Simulation summary

formula & symmetry & method & result \\
\hline
AcNpO4(OH)2 & P-1 & r2SCAN & Np 5f electron count per atom (filled states) 3.5; Np 5f-band center vs. VBM (occupied states) -1.96 eV; O 2p electron count per atom (filled states) 4.5; O 2p-band center vs. VBM (occupied states) -2.18 eV; H 1s electron count per atom (filled states) 0.3; H 1s-band center vs. VBM (occupied states) -5.20 eV \\
MgPd₂Au₃ & P1̄, #2 & r2SCAN & Pd 4d electron count per atom (filled states) 9.5; barycentre of the filled part of the Pd 4d band referenced to the Fermi energy -2.39 eV; Au 5d electron count per atom (filled states) 9.8; barycentre of the filled part of the Au 5d band referenced to the Fermi energy -4.48 eV \\
La₂Pt₈B & Amm2, #38 & r2SCAN & La 5d electron count per atom (filled states) 2.0; barycentre of the filled part of the La 5d band referenced to the Fermi energy -3.48 eV; La 4f electron count per atom (filled states) 0.2; barycentre of the filled part of the La 4f band referenced to the Fermi energy -2.40 eV; Pt 5d electron count per atom (filled states) 8.9; barycentre of the filled part of the Pt 5d band referenced to the Fermi energy -3.35 eV \\
TiNiRhGe & I4̄m2, #119 & r2SCAN & Ti 3d electron count per atom (filled states) 2.9; barycentre of the filled part of the Ti 3d band referenced to the Fermi energy -2.61 eV; Ni 3d electron count per atom (filled states) 8.8; barycentre of the filled part of the Ni 3d band referenced to the Fermi energy -2.39 eV; Rh 4d electron count per atom (filled states) 8.4; barycentre of the filled part of the Rh 4d band referenced to the Fermi energy -3.34 eV \\
Sr₃Rh₃P & C2/m, #12 & r2SCAN & Rh 4d electron count per atom (filled states) 8.7; barycentre of the filled part of the Rh 4d band referenced to the Fermi energy -2.13 eV; P 3p electron count per atom (filled states) 3.8; barycentre of the filled part of the P 3p band referenced to the Fermi energy -4.30 eV \\
Sc₂Hf₃Zn₂ & R3m, #160 & r2SCAN & Sc 3d electron count per atom (filled states) 1.9; barycentre of the filled part of the Sc 3d band referenced to the Fermi energy -1.54 eV; Hf 5d electron count per atom (filled states) 3.3; barycentre of the filled part of the Hf 5d band referenced to the Fermi energy -1.76 eV; Zn 3d electron count per atom (filled states) 9.9; barycentre of the filled part of the Zn 3d band referenced to the Fermi energy -7.32 eV \\
C₄H₆CuO₆ & P2₁/c, #14 & r2SCAN+rVV10 & O 2p electron count per atom (filled states) 4.7; O 2p-band center vs. VBM (occupied states) -4.05 eV \\
Ca₅Zn₂Sn & I4/mcm, #140 & r2SCAN & Zn 3d electron count per atom (filled states) 10; barycentre of the filled part of the Zn 3d band referenced to the Fermi energy -7.30 eV; Sn 5s electron count per atom (filled states) 1.8; barycentre of the filled part of the Sn 5s band referenced to the Fermi energy -7.20 eV; Sn 5p electron count per atom (filled states) 4.5; barycentre of the filled part of the Sn 5p band referenced to the Fermi energy -1.74 eV \\